DFT results

Q: What does PBEsol + non-self-consistent spin-orbit coupling on rescaled r2SCAN geometries give for a free-standing 0.47 nm thick (112) film of Al3Hf [I4/mmm] (D022 structure, 2 atomic layers)?
A: The DOS at EF is 0.290 states/(eV atom).

Task: estimate the PBEsol result for randomly distributed substitutional Mg on Rh sites in Rh [Fm-3m] (defect-to-lattice-site ratio 12.0:100).
Answer: DOS at EF 1.2 states/(eV atom)

Task: estimate the LDA on PBEsol geometries result for randomly placed Cu atoms on Mo sites in Mo [Im-3m] (12.0 per 100 lattice sites).
Answer: DOS at EF 0.67 states/(eV atom)

Task: estimate the PBEsol result for randomly distributed substitutional Zn on Si sites in TiSi2 [Fddd] (9% of Si sites, equivalent to 6.2 per 100 total lattice sites).
Answer: DOS at EF 0.50 states/(eV atom)

Q: What does PBEsol on rescaled r2SCAN geometries give for a self-supporting film (orientation (110), thickness 0.44 nm) of Ru2Al3 [I4/mmm] (2-layer slab) (remark: functionals differ widely on its moments)?
A: The DOS at EF is 0.870 states/(eV atom).

Task: estimate the r2SCAN result for an isolated [001] wire in vacuum, 1.51 nm in diameter, of NiSi [Pnma] (wire stoichiometry Ni42Si42, 84 atoms in the 1D unit cell) (remark: partly reconstructed from the ideal cut).
Answer: DOS at EF 0.347 states/(eV atom)

Task: estimate the PBEsol result for randomly distributed substitutional F on Co sites in CoSi2 [Fm-3m] (36% of Co sites, equivalent to 12.1 per 100 total lattice sites) (remark: the lattice partly rebuilt itself on relaxing; a cell changed shape, which a film might not allow).
Answer: DOS at EF 0.23 states/(eV atom)

Q: What does LDA on PBEsol geometries give for randomly placed Nb atoms on Ru sites in Ru [P63/mmc] (12.0 per 100 lattice sites)?
A: The DOS at EF is 0.82 states/(eV atom).

Task: estimate the r2SCAN result for an isolated [110] wire in vacuum, 0.48 nm in diameter, of Al3Zr [I4/mmm] (Strukturbericht D0₂₃, 6 atoms per translational repeat, stoichiometry Al4Zr2) (remark: magnetic here, unlike the bulk, perhaps spuriously; a lower magnetic state may have been missed).
Answer: DOS at EF 0.375 states/(eV atom)

Q: What does r2SCAN on PBEsol geometries give for randomly distributed substitutional Rh on Ta sites in Ta [Im-3m] (defect-to-lattice-site ratio 3.0:100)?
A: The DOS at EF is 1.1 states/(eV atom).

Q: What does r2SCAN give for a self-supporting film (orientation (110), thickness 0.62 nm) of CoSi [P213] (N = 12 layers, Si-terminated both sides, cleaved 0.58 Å above the next mixed Co/Si layer, O coverage 3.7 nm⁻² (ordered, top face only)) (remark: magnetic here, unlike the bulk, perhaps spuriously; functionals differ widely on its moments)?
A: The density of states at the Fermi energy per conductor atom is 0.0999 states/(eV atom).

Task: estimate the r2SCAN on PBEsol geometries result for randomly distributed substitutional Mg on Al sites in CuAl2 [I4/mcm] (9% of Al sites, equivalent to 6.2 per 100 total lattice sites).
Answer: DOS at EF 0.33 states/(eV atom)

Q: What does RPBE on rescaled r2SCAN geometries give for an isolated [110] wire in vacuum, 1.07 nm in diameter, of AuAl2 [Fm-3m] (wire stoichiometry Al14Au7, 21 atoms in the 1D unit cell) (remark: partly reconstructed from the ideal cut)?
A: The DOS at EF is 0.407 states/(eV atom).

Q: What does RPBE on rescaled r2SCAN geometries give for a free-standing 0.44 nm diameter [110] nanowire of Os2Al3 [I4/mmm] (5 atoms per repeat, as Al3Os2) (remark: partly reconstructed from the ideal cut)?
A: The DOS at EF is 0.401 states/(eV atom).

Q: What does r2SCAN give for a free-standing 0.43 nm diameter [100] nanowire of TaN [Fm-3m] (6 atoms per repeat, as Ta3N3)?
A: The DOS at EF is 0.578 states/(eV atom).